Relaxed structures from a DFT study of these cases:
- Sn on Ga's site with added H near the interface of amorphous HfO2 on amorphous InGa3Zn2O8
- Sn on Ga's site near the interface of amorphous HfO2 on amorphous InGa3Zn2O8

They can include metastable forms and reference structures, such as a clean host or a free molecule. Learned potentials proposed many of the starting structures, and made any amorphous part.

A periodic cell (Ga29Hf40In10O160SnZn20, net moment 1 μB), relaxed in r2SCAN:
260
Lattice="11 0 0 0 11 0 0 0 25.96" pbc="T T T"
O 6.287 8.374 0.006
Ga 0.864 4.83 0.205
O 0.623 1.32 0.373
Ga 1.805 9.338 0.544
O 4.512 5.726 0.742
O 4.259 10.98 0.659
O 0.528 8.037 0.821
O 3.441 8.442 0.912
Zn 4.759 1.877 0.983
O 10.264 5.813 0.959
In 9.724 2.434 1.083
O 7.682 9.955 1.323
Zn 7.271 0.848 1.698
O 1.825 5.501 1.689
O 7.172 5.847 1.705
Zn 7.073 7.954 1.778
In 9.776 9.807 1.813
O 1.032 10.355 1.923
Ga 1.395 1.289 2.116
O 6.214 2.606 2.131
Zn 5.704 4.559 2.078
Ga 4.488 9.761 2.085
O 3.15 2.016 2.173
Ga 0.498 6.767 2.274
O 9.025 7.772 2.317
O 0.584 3.036 2.369
O 9.335 0.852 2.45
Ga 8.886 5.591 2.522
In 3.458 6.752 2.463
O 8.883 3.706 2.552
Zn 2.627 3.827 2.7
O 5.225 8.068 2.845
O 5.75 0.049 2.961
O 1.694 7.852 3.162
O 4.236 4.876 3.375
O 3.335 10.15 3.477
Zn 7.54 2.84 3.622
O 10.575 5.794 3.566
Zn 4.039 0.998 3.702
Ga 1.489 9.665 3.711
Ga 0.159 4.066 3.878
O 1.16 0.757 4.04
O 10.288 9.638 3.971
O 8.153 6.04 4.276
Ga 6.733 10.646 4.439
In 10.067 0.801 4.474
In 9.045 7.94 4.467
O 1.888 4.258 4.566
Ga 5.444 7.879 4.693
O 7.091 8.884 4.679
O 3.457 6.88 4.838
O 7.993 0.989 4.89
O 10.228 2.961 5.015
O 6.581 3.538 5.091
Ga 3.46 5.035 5.158
O 3.657 1.966 5.26
Ga 7.185 5.174 5.529
O 1.601 9.339 5.573
O 5.864 6.421 5.691
O 5.836 0.255 5.927
In 1.871 1.247 6.002
Ga 2.729 8.021 6.059
Zn 5.038 2.887 6.167
O 4.545 8.689 6.301
O 9.704 7.905 6.434
O 10.782 0.343 6.506
Zn 10.975 9.335 6.624
Ga 7.427 1.128 6.722
Ga 10.418 3.396 6.786
O 4.064 4.519 6.839
Ga 4.702 10.387 7.056
O 1.025 2.647 7.314
O 10.498 5.146 7.26
O 7.895 5.183 7.257
O 2.998 0.017 7.382
Zn 5.613 7.214 7.386
O 9.052 2.321 7.539
O 6.286 2.316 7.568
Ga 9.067 6.612 7.581
O 2.014 7.401 7.631
O 8.279 10.761 7.714
Ga 9.893 0.625 8.166
Zn 0.89 5.877 8.246
O 7.349 7.65 8.201
O 0.337 9.871 8.605
O 5.738 10.408 8.555
In 7.667 3.602 8.669
Ga 4.195 4.649 8.773
Ga 7.373 9.436 8.793
O 4.526 6.649 8.869
Ga 2.162 10.341 8.887
Zn 1.758 2.657 9.013
O 3.759 2.845 9.14
Zn 5.462 1.474 9.159
O 10.129 6.909 9.157
Ga 2.824 7.38 9.349
O 5.997 4.63 9.575
O 2.347 5.451 9.562
O 3.416 9.167 9.576
Ga 10.6 8.713 9.901
O 1.941 0.774 9.979
O 9.873 1.046 9.994
O 8.843 9.388 10.044
O 7.144 2.055 10.089
In 6.321 6.651 10.168
O 8.862 4.176 10.442
O 1.236 7.823 10.404
O 6.366 8.837 10.474
O 1.105 3.153 10.749
Ga 9.556 5.888 10.662
Ga 4.8 9.845 10.721
O 4.83 0.663 10.776
Ga 8.288 0.929 10.989
Zn 0.431 0.499 11.097
In 3.336 1.994 11.188
O 8.157 6.9 11.155
Ga 1.844 4.804 11.389
Zn 7.23 3.474 11.546
O 3.553 4.042 11.648
O 10.999 5.392 11.678
Ga 7.923 8.838 11.652
O 10.864 9.671 11.722
O 5.122 6.685 11.879
In 10.276 3.162 12.021
O 7.654 10.702 12.205
Sn 1.35 8.267 12.43
O 4.457 9.324 12.443
O 8.389 2.102 12.482
Ga 4.734 5.068 12.524
O 0.056 1.316 12.836
O 2.182 6.36 12.838
O 2.915 1.005 12.971
O 6.239 4.118 12.968
Zn 5.714 8.038 13.221
O 1.332 3.793 13.301
O 10.685 7.509 13.444
O 7.619 8.269 13.359
Zn 10.369 10.467 13.452
Zn 3.551 10.287 13.729
O 9.755 4.232 13.795
Hf 0.284 5.582 13.865
Hf 7.434 0.814 14.088
Hf 1.642 2.032 14.084
O 2.221 8.594 14.34
O 4.325 5.225 14.376
Zn 8.971 7.545 14.525
O 5.776 2.03 14.703
O 8.924 10.682 14.742
Hf 3.251 6.895 14.846
Hf 5.767 4.016 15.044
O 4.99 7.926 15.022
O 0.506 10.694 15.061
O 8.529 2.155 15.318
O 6.134 10.62 15.28
O 1.682 5.64 15.377
O 3.1 2.528 15.5
O 7.343 5.083 15.587
O 10.103 5.978 15.602
O 3.307 10.655 15.594
O 0.501 2.123 15.759
Hf 9.148 4.121 15.79
Hf 9.981 0.839 16.106
Hf 4.637 1.036 16.132
O 8.001 7.925 16.153
Hf 1.569 9.442 16.208
Hf 6.209 8.878 16.466
O 2.726 7.6 16.716
O 0.03 8.088 16.754
O 5.438 3.923 17.033
O 10.972 4.093 17.032
Hf 0.711 6.183 17.093
Hf 1.865 2.987 17.163
O 10.179 10.374 17.508
O 5.976 1.198 17.632
O 5.519 7.179 17.573
O 8.461 4.264 17.706
Hf 6.864 5.617 17.818
Hf 9.172 8.488 17.763
O 9.544 1.814 17.883
O 3.521 1.871 17.897
O 7.545 9.714 17.924
O 2.225 10.056 17.948
O 2.195 4.818 18.032
O 5 9.692 17.992
Hf 3.713 8.083 18.494
O 1.073 1.774 18.571
O 8.26 6.84 18.68
Hf 5.301 2.835 18.82
Hf 10.069 3.635 18.892
O 10.767 5.754 18.904
O 1.678 7.518 19.058
Hf 6.427 10.928 19.244
Hf 10.086 0.406 19.264
Hf 2.691 0.496 19.335
O 6.094 4.755 19.431
O 10.149 8.434 19.573
O 3.859 6.434 19.692
O 6.939 2.087 19.808
Hf 1.795 5.618 19.944
O 4.645 0.933 20.007
O 3.282 9.418 20.148
O 8.381 10.803 20.147
O 0.789 10.784 20.193
O 0.734 3.897 20.327
O 8.864 4.516 20.255
O 4.194 3.436 20.439
O 9.867 2.079 20.46
Hf 9.476 6.489 20.452
Hf 0.981 8.77 20.555
O 6.158 9.743 20.961
O 2.37 1.604 21.15
Hf 4.752 5.308 21.198
Hf 7.637 3.247 21.291
O 0.411 6.771 21.293
O 8.068 7.675 21.325
Hf 0.563 2.29 21.536
O 2.669 5.579 21.766
Hf 8.122 9.619 21.825
Hf 4.388 9.038 21.893
Hf 4.218 2.001 22.007
O 6.651 4.886 21.991
O 5.307 7.168 22.029
O 10.286 9.467 21.954
O 2.289 8.425 22.187
O 6.237 2.128 22.504
O 9.144 5.698 22.47
O 4.235 10.959 22.535
O 8.713 2.797 22.947
O 4.25 3.958 22.911
Hf 7.245 6.663 22.949
O 0.48 3.476 23.131
Hf 1.628 6.745 23.094
O 0.428 0.929 23.234
O 7.205 8.694 23.499
O 8.676 10.751 23.506
Hf 10.674 10.144 23.764
Hf 9.656 4.372 23.879
O 3.167 1.709 24.03
O 0.315 8.185 23.978
O 4.278 8.914 24.034
Hf 7.104 2.187 24.404
O 3.104 6.344 24.419
O 0.311 5.776 24.53
O 5.793 5.944 24.471
Hf 3.914 10.853 24.563
O 6.064 0.3 24.697
Hf 1.266 2.174 24.665
O 8.474 6.553 24.734
Hf 4.14 4.466 24.795
O 1.904 10.275 24.942
O 8.03 3.911 25.067
Hf 7.492 9.948 25.154
O 5.424 2.989 25.404
Hf 10.182 7.34 25.406
Hf 4.635 7.438 25.364
O 10.672 3.484 25.527
O 2.329 3.811 25.488
O 9.599 9.402 25.523
Zn 7.197 5.464 25.809
O 8.209 1.264 25.881

A periodic cell (Ga29Hf40In10O160SnZn20, net moment 1 μB), relaxed in r2SCAN:
260
Lattice="11 0 0 0 11 0 0 0 25.96" pbc="T T T"
Ga 0.854 4.87 0.209
O 0.611 1.353 0.381
Ga 1.81 9.349 0.542
O 4.514 5.75 0.71
O 4.277 10.988 0.656
O 0.597 7.991 0.786
O 3.455 8.459 0.91
Zn 4.747 1.893 0.978
O 10.252 5.833 0.973
In 9.708 2.463 1.102
O 7.669 9.978 1.329
Zn 7.27 0.869 1.736
O 1.816 5.514 1.707
O 7.179 5.872 1.692
Zn 7.074 7.975 1.786
In 9.755 9.839 1.843
O 0.993 10.349 1.911
Zn 5.731 4.561 2.029
Ga 1.375 1.296 2.123
O 6.197 2.602 2.149
Ga 4.502 9.766 2.094
O 3.13 2.023 2.159
Ga 0.476 6.778 2.293
O 9.045 7.803 2.322
O 0.58 3.056 2.409
In 3.459 6.771 2.427
O 9.32 0.875 2.471
Ga 8.869 5.584 2.539
O 8.835 3.707 2.576
Zn 2.599 3.836 2.687
O 5.255 8.071 2.842
O 5.752 0.042 2.986
O 1.664 7.861 3.193
O 4.257 4.835 3.303
O 3.314 10.178 3.45
O 10.544 5.793 3.586
Zn 4.061 1.019 3.676
Zn 7.479 2.874 3.673
Ga 1.476 9.685 3.708
Ga 0.175 4.085 3.931
O 1.137 0.747 4.033
O 10.266 9.655 4.021
O 8.088 6.067 4.275
In 10.034 0.804 4.506
In 9.034 7.938 4.485
Ga 6.699 10.607 4.481
O 1.903 4.362 4.606
O 3.55 6.886 4.714
Ga 5.465 7.791 4.709
O 7.076 8.845 4.728
O 7.956 0.958 4.946
O 10.241 2.935 5.03
Ga 3.598 5.027 5.071
O 3.669 2.034 5.205
O 6.572 3.584 5.174
Ga 7.256 5.202 5.633
O 1.617 9.35 5.58
O 5.808 6.323 5.785
Ga 2.714 7.969 5.946
O 5.783 0.205 5.97
In 1.909 1.236 5.957
Zn 5.023 2.872 6.216
O 4.507 8.643 6.29
O 9.763 7.845 6.429
O 10.787 0.366 6.563
Zn 10.954 9.345 6.577
Ga 7.361 1.052 6.767
Ga 10.434 3.28 6.817
O 3.785 4.496 6.891
O 10.85 5.032 7.123
Ga 4.653 10.31 7.096
O 1.188 2.743 7.263
Zn 1.772 5.003 7.335
O 8.164 5.155 7.273
O 2.976 0.047 7.375
O 2.054 7.058 7.383
Ga 9.607 6.363 7.488
Zn 5.438 7.203 7.451
O 6.28 2.302 7.598
O 9.095 2.283 7.629
O 8.223 10.707 7.781
Ga 9.844 0.542 8.226
O 7.048 7.667 8.37
O 0.279 9.779 8.607
O 5.674 10.391 8.612
In 7.684 3.574 8.685
Ga 2.103 10.244 8.808
Ga 4.209 4.538 8.949
Ga 7.292 9.401 8.895
Zn 1.827 2.378 8.992
O 4.433 6.51 8.972
Zn 5.466 1.339 9.229
O 3.827 2.686 9.196
O 10.022 6.895 9.216
Ga 2.637 7.169 9.165
O 3.372 8.992 9.262
O 2.317 5.194 9.383
O 6.031 4.575 9.64
Ga 10.57 8.615 9.917
O 2.015 0.62 10.003
O 9.825 0.94 10.058
O 7.113 1.99 10.099
O 8.804 9.321 10.15
In 6.287 6.66 10.187
O 1.264 7.736 10.391
O 8.823 4.145 10.498
O 0.94 2.929 10.646
Ga 9.514 5.869 10.69
O 6.215 8.84 10.712
Ga 4.526 9.667 10.667
O 4.851 0.458 10.918
Ga 8.234 0.887 11.048
Zn 0.451 0.52 11.09
Ga 1.694 4.562 11.088
In 3.418 1.873 11.254
O 8.098 6.843 11.269
Zn 7.088 3.475 11.509
O 3.445 4.012 11.534
O 0.054 5.338 11.613
Ga 7.871 8.797 11.74
O 0.116 9.642 11.786
In 10.165 3.119 12.013
O 5.141 6.644 11.98
O 3.368 9.183 12.083
O 7.715 10.654 12.307
Sn 1.516 8.209 12.359
O 8.261 2.113 12.513
Ga 4.487 5.066 12.559
O 10.969 1.294 12.825
O 6.021 4.065 12.906
O 2.318 6.405 12.933
O 2.915 0.977 13.037
O 1.343 3.723 13.241
O 10.78 7.44 13.342
Zn 6.028 7.503 13.421
O 7.745 8.234 13.483
Zn 10.406 10.425 13.459
Zn 3.471 10.189 13.714
O 9.771 4.253 13.757
Hf 0.38 5.536 13.8
Hf 7.446 0.808 14.125
Hf 1.548 1.966 14.085
O 2.082 8.63 14.332
O 4.33 5.266 14.449
Zn 9.117 7.472 14.597
O 5.756 2.024 14.715
O 8.991 10.695 14.77
Hf 3.228 6.95 14.85
O 4.978 8.023 14.917
Hf 5.806 4.021 15.003
O 0.618 10.89 15.057
O 8.501 2.17 15.332
O 6.155 10.628 15.282
O 1.712 5.623 15.389
O 3.006 2.443 15.511
O 7.395 5.083 15.479
O 10.156 5.98 15.55
O 3.386 10.56 15.59
O 0.353 2.321 15.709
Hf 9.205 4.112 15.76
Hf 9.989 0.897 16.115
Hf 4.607 1.042 16.121
O 7.99 7.893 16.188
Hf 1.527 9.508 16.23
Hf 6.228 8.911 16.466
O 2.691 7.675 16.701
O 10.995 8.118 16.706
O 5.472 3.962 16.998
Hf 1.84 3.046 17.144
O 10.978 4.172 17.079
Hf 0.718 6.221 17.078
O 5.484 7.2 17.491
O 10.281 10.412 17.49
O 5.95 1.223 17.622
O 8.468 4.327 17.657
Hf 6.872 5.666 17.779
Hf 9.174 8.533 17.764
O 9.512 1.847 17.893
O 3.519 1.947 17.905
O 7.583 9.798 17.875
O 2.267 10.113 17.935
O 2.207 4.87 18.033
O 5.047 9.697 18.026
O 1.058 1.799 18.512
Hf 3.701 8.135 18.483
O 8.246 6.896 18.69
Hf 5.305 2.888 18.792
Hf 10.049 3.679 18.893
O 10.762 5.821 18.902
O 1.667 7.577 19.047
Hf 6.428 10.977 19.242
Hf 10.089 0.438 19.261
Hf 2.692 0.557 19.333
O 6.079 4.831 19.387
O 10.146 8.498 19.567
O 3.855 6.502 19.686
O 6.939 2.138 19.793
Hf 1.782 5.671 19.934
O 4.646 0.97 20.004
O 3.275 9.465 20.145
O 8.381 10.84 20.141
O 8.837 4.557 20.228
O 0.8 10.833 20.18
O 0.719 3.94 20.308
O 4.222 3.479 20.431
Hf 9.471 6.529 20.444
O 9.874 2.112 20.46
Hf 0.981 8.82 20.564
O 6.165 9.795 20.972
O 2.365 1.676 21.134
Hf 4.749 5.357 21.18
Hf 7.635 3.28 21.299
O 0.407 6.821 21.288
O 8.078 7.724 21.323
Hf 0.555 2.347 21.549
O 2.663 5.617 21.75
Hf 8.129 9.663 21.832
Hf 4.387 9.083 21.886
Hf 4.22 2.047 22.003
O 6.646 4.924 21.966
O 5.314 7.213 22.021
O 10.298 9.525 21.952
O 2.288 8.461 22.189
O 9.141 5.714 22.438
O 4.216 0.003 22.528
O 6.238 2.163 22.501
O 4.247 3.999 22.902
Hf 7.252 6.697 22.935
O 8.709 2.843 22.956
O 0.471 3.526 23.142
Hf 1.624 6.778 23.092
O 0.434 0.971 23.236
O 7.239 8.718 23.509
O 8.687 10.788 23.519
Hf 10.683 10.182 23.774
Hf 9.637 4.43 23.902
O 3.16 1.75 24.038
O 0.298 8.214 23.967
O 4.287 8.955 24.025
Hf 7.105 2.209 24.411
O 3.111 6.38 24.4
O 0.31 5.811 24.534
O 5.804 5.976 24.451
Hf 3.911 10.892 24.563
O 6.062 0.324 24.68
Hf 1.257 2.217 24.675
O 8.51 6.52 24.705
Hf 4.135 4.496 24.792
O 1.901 10.299 24.945
O 8.025 3.923 25.093
Hf 7.496 9.987 25.166
Hf 4.65 7.472 25.345
O 5.42 3.016 25.407
Hf 10.185 7.378 25.418
O 10.662 3.517 25.54
O 2.322 3.853 25.488
O 9.609 9.425 25.54
Zn 7.195 5.498 25.797
O 8.198 1.275 25.887
O 6.311 8.386 25.951

A periodic cell (Ga29HHf40In10O160SnZn20, charge +2), relaxed in r2SCAN:
261
Lattice="11 0 0 0 11 0 0 0 25.96" pbc="T T T"
O 6.353 8.365 -0.001
Ga 0.889 4.923 0.172
O 0.616 1.421 0.456
Ga 1.837 9.377 0.553
O 4.392 10.947 0.642
O 4.54 5.748 0.748
O 0.608 8.03 0.796
Zn 4.834 1.858 0.94
O 10.287 5.863 0.95
O 3.47 8.463 0.913
In 9.695 2.443 1.047
O 7.707 9.95 1.356
O 1.849 5.585 1.665
O 7.227 5.854 1.715
Zn 7.301 0.839 1.776
Zn 7.125 7.955 1.795
In 9.785 9.831 1.877
O 1.009 10.367 1.926
Zn 5.728 4.572 2.035
O 3.199 1.965 2.087
O 6.227 2.619 2.139
Ga 4.554 9.771 2.106
Ga 1.409 1.32 2.175
Zn 2.691 3.842 2.331
Ga 0.484 6.807 2.293
In 3.475 6.804 2.442
O 9.102 7.782 2.361
O 9.351 0.886 2.493
O 8.916 3.682 2.541
O 0.821 3.14 2.585
Ga 8.937 5.555 2.554
O 5.295 8.082 2.833
O 5.797 0.058 3.029
O 1.675 7.874 3.225
O 4.15 4.761 3.304
O 3.348 10.182 3.446
Zn 7.538 2.906 3.62
O 10.617 5.769 3.584
Zn 4.084 1.039 3.663
Ga 1.499 9.709 3.707
O 1.156 0.738 4.056
Ga 0.338 4.135 4.086
O 10.274 9.65 4.055
O 8.171 6.012 4.302
In 10.054 0.809 4.534
In 9.057 7.912 4.513
Ga 6.725 10.612 4.534
O 3.624 6.89 4.686
Ga 5.505 7.812 4.701
O 7.113 8.848 4.732
O 7.997 0.923 5.011
O 10.336 2.929 5.088
O 6.62 3.554 5.122
Ga 3.635 5.014 5.101
O 3.649 2.055 5.183
O 1.805 4.654 5.167
Ga 7.267 5.169 5.63
O 1.644 9.403 5.576
O 5.874 6.35 5.748
Ga 2.745 8.005 5.86
O 5.812 0.185 6.035
In 1.919 1.214 5.98
Zn 5.091 2.814 6.157
O 4.532 8.634 6.29
O 9.76 7.787 6.471
O 10.753 0.307 6.586
Zn 10.963 9.293 6.558
Ga 7.43 1.033 6.829
O 4.101 4.468 6.849
Ga 10.45 3.183 6.909
Zn 1.568 5.177 7.089
Ga 4.649 10.285 7.115
O 1.174 2.611 7.345
O 10.669 4.946 7.314
O 8.032 5.146 7.331
O 2.013 7.162 7.299
O 2.988 0.051 7.401
Zn 5.465 7.143 7.439
O 6.293 2.272 7.598
Ga 9.473 6.341 7.57
O 9.059 2.197 7.665
O 8.203 10.642 7.863
Ga 9.854 0.45 8.282
O 7.045 7.601 8.41
O 0.221 9.756 8.617
In 7.659 3.547 8.729
O 5.628 10.322 8.682
Ga 4.189 4.539 8.789
Ga 2.047 10.254 8.811
O 2.225 5.208 9.048
O 4.396 6.515 8.973
Ga 7.316 9.32 8.965
Zn 1.91 2.275 9.067
Ga 2.612 7.195 9.071
Zn 5.422 1.376 9.191
O 3.332 9.008 9.232
O 3.848 2.723 9.273
O 9.942 6.87 9.292
O 5.972 4.547 9.64
Ga 10.522 8.6 9.944
O 2.01 0.577 10.035
O 9.794 0.849 10.122
O 7.092 1.932 10.094
In 6.222 6.606 10.23
O 8.764 9.236 10.246
O 0.6 2.982 10.409
O 1.269 7.729 10.368
Ga 4.644 9.783 10.43
O 8.684 4.129 10.575
Ga 1.409 4.604 10.608
O 6.222 8.806 10.716
Ga 9.411 5.835 10.764
O 4.877 0.52 10.921
Zn 0.499 0.537 11.141
Ga 8.175 0.808 11.051
O 3.015 4.186 11.39
O 7.997 6.776 11.377
In 3.829 2.205 11.489
Zn 6.859 3.389 11.56
O 0.051 5.408 11.569
O 0.083 9.608 11.771
Ga 7.773 8.69 11.874
In 10.083 3.017 11.953
O 3.683 9.041 12.023
O 5.22 6.522 12.108
H 4.209 8.224 12.201
Sn 1.359 8.129 12.368
O 7.808 10.572 12.376
O 8.108 2.075 12.524
Ga 4.092 5.14 12.473
O 5.226 3.506 12.606
O 2.909 0.991 12.896
O 10.933 1.271 12.863
O 2.356 6.45 12.889
O 10.768 7.382 13.379
Zn 10.203 10.421 13.405
O 1.216 3.557 13.462
O 9.614 4.304 13.529
O 7.718 8.098 13.626
Zn 3.442 10.256 13.604
Hf 0.361 5.388 13.747
Zn 6.386 6.684 13.746
Hf 7.413 0.811 14.133
Hf 1.607 1.785 14.18
O 2.148 8.731 14.192
O 4.135 5.276 14.336
Zn 9.251 7.573 14.696
O 6.888 4.922 14.769
Hf 3.204 7.02 14.823
O 5.757 1.859 14.866
O 5.078 7.782 14.9
O 8.856 10.671 14.884
O 0.404 10.743 14.955
Hf 5.085 3.723 15.123
O 6.072 10.464 15.156
O 8.564 2.199 15.268
O 1.661 5.725 15.318
Hf 8.659 4.249 15.36
O 10.056 5.823 15.445
O 3.037 10.887 15.416
O 3.192 2.781 15.473
O 0.679 1.96 15.97
Hf 9.96 0.913 16.132
Hf 1.436 9.538 16.217
Hf 4.724 0.612 16.288
O 7.998 7.691 16.299
Hf 6.245 8.765 16.32
O 2.661 7.817 16.631
O 10.87 8.079 16.621
O 0.035 4.075 17.023
O 5.446 4.053 17.043
Hf 0.56 6.112 16.959
Hf 1.915 3.045 17.208
O 8.352 4.515 17.341
O 4.818 9.833 17.453
O 10.232 10.432 17.529
O 5.465 7.295 17.604
O 6.072 1.245 17.684
Hf 9.121 8.562 17.831
O 3.557 1.87 17.897
O 9.5 1.881 17.901
Hf 6.826 5.77 17.949
O 7.463 9.744 17.908
O 2.179 10.192 17.904
O 2.183 4.95 17.978
Hf 3.653 8.216 18.432
O 1.083 1.859 18.684
Hf 5.33 2.884 18.813
Hf 10.04 3.719 18.771
O 10.714 5.873 18.828
O 8.168 6.972 18.833
O 1.677 7.686 19.075
Hf 6.604 0.105 19.333
Hf 10.205 0.54 19.281
Hf 2.735 0.564 19.373
O 6.035 4.853 19.456
O 10.119 8.485 19.596
O 3.83 6.538 19.66
O 7.009 2.199 19.835
Hf 1.789 5.759 19.872
O 4.735 1.006 20.01
O 8.733 4.584 20.014
O 3.504 9.546 20.038
O 0.859 10.82 20.219
O 8.498 10.88 20.162
O 0.67 4.041 20.26
O 4.216 3.477 20.421
Hf 9.472 6.485 20.444
O 9.887 2.198 20.486
Hf 0.898 8.825 20.6
O 6.26 9.824 20.963
O 2.407 1.692 21.163
Hf 4.726 5.371 21.168
Hf 7.736 3.344 21.346
O 0.395 6.827 21.301
O 8.178 7.709 21.42
Hf 0.615 2.458 21.519
O 2.653 5.616 21.71
Hf 4.449 9.1 21.855
Hf 8.181 9.663 21.869
Hf 4.27 2.067 22.014
O 6.628 4.929 21.977
O 5.349 7.222 22.01
O 10.33 9.535 21.986
O 2.36 8.466 22.09
O 9.107 5.519 22.339
O 4.263 0.009 22.521
O 6.289 2.201 22.497
O 4.25 4.016 22.895
Hf 7.254 6.674 22.934
O 8.75 2.819 23.017
Hf 1.688 6.801 23.068
O 0.453 1.01 23.249
O 0.539 3.552 23.163
O 7.258 8.723 23.524
O 8.717 10.8 23.537
Hf 10.72 10.225 23.796
Hf 9.667 4.432 23.933
O 0.395 8.261 23.98
O 4.3 8.95 24.022
O 3.21 1.765 24.057
Hf 7.149 2.196 24.409
O 3.157 6.372 24.388
O 0.354 5.839 24.498
O 5.842 5.97 24.484
O 8.594 6.462 24.634
Hf 3.961 10.895 24.556
O 6.101 0.328 24.651
Hf 1.302 2.212 24.695
Hf 4.179 4.493 24.789
O 1.927 10.379 24.984
O 8.089 3.89 25.162
Hf 7.522 9.984 25.181
O 5.466 3.02 25.392
Hf 10.236 7.403 25.391
Hf 4.675 7.482 25.358
O 9.632 9.426 25.538
O 10.721 3.537 25.554
O 2.375 3.856 25.553
Zn 7.259 5.494 25.811
O 8.209 1.232 25.91
